CrRu2Zn (P4/mmm), Mg substituting for Zn, 25% Mg by DFT-PBEsol -> density of states within about 0.4 eV of the Fermi level 0.858 states/eV per atom
tetragonal Ir2Ni3Cu3Al8 (P4mm, tetragonal), Li dopant on a Cu site (next to 8 Al, 1 Cu and 5 Ir), substitution level 1/6 by DFT-r2SCAN -> density of states within about 0.4 eV of the Fermi level 0.322 states/eV per atom
orthorhombic HfTaNb6 (Amm2, orthorhombic) by DFT-r2SCAN -> density of states within about 0.4 eV of the Fermi level 1.311 states/eV per atom
MgLaNi4 (F-43m), neutral Mg-on-Ni antisite, 24-atom cell by DFT-r2SCAN -> density of states within about 0.4 eV of the Fermi level 0.704 states/eV per atom
monoclinic Hf5TiCN5 (Pm, monoclinic), neutral N vacancy (site 3 of 5), 24 atoms per supercell by DFT-HSE06 -> density of states within about 0.4 eV of the Fermi level 0.247 states/eV per atom
monoclinic Sc6As3PS2 (C2/m, monoclinic), neutral P-on-As antisite defect (site 1 of 2), 36 atoms per supercell by rev-vdW-DF2 -> density of states within about 0.4 eV of the Fermi level 0.314 states/eV per atom
tetragonal ZrTiNbN3 (I4mm, tetragonal), neutral Nb-on-Zr antisite defect, 30 atoms per supercell by DFT (LDA) -> density of states within about 0.4 eV of the Fermi level 0.413 states/eV per atom
cubic Mn3Si (Fm-3m, cubic), Ir dopant on a Mn site (next to 8 Mn), 8.33% Ir doping by DFT-PBEsol (remark: doubtful) -> density of states within about 0.4 eV of the Fermi level 0.925 states/eV per atom, spin polarisation near the Fermi level 51.72 %, net spin moment of the cell 2.296 μB, largest spin moment on one atom 2.263 μB
A15 Cr3Si, Y dopant on a Cr site, substitution level 1/24 by DFT (LDA) -> density of states within about 0.4 eV of the Fermi level 0.704 states/eV per atom
tetragonal Fe2CrCSn (P4/mmm, tetragonal), Mn dopant on a Cr site, 16.7% Mn doping by DFT-PBEsol -> density of states within about 0.4 eV of the Fermi level 0.926 states/eV per atom, spin polarisation near the Fermi level -20.97 %, net spin moment of the cell 17.53 μB, largest spin moment on one atom 1.515 μB
Ta2InSe2S2 (Cm), neutral Se vacancy, 35-atom cell by vdW-DF-C09 -> density of states within about 0.4 eV of the Fermi level 0.437 states/eV per atom
tetragonal Mg2ScGe (P4/mmm, tetragonal), neutral Mg-on-Ge antisite defect, 32 atoms per supercell by DFT-r2SCAN -> density of states within about 0.4 eV of the Fermi level 0.372 states/eV per atom